First-principles data

With HSE06 hybrid DFT, we obtain for Ti4ZnAlN2 in P-6m2 a V/N of 12.9 Å3/atom.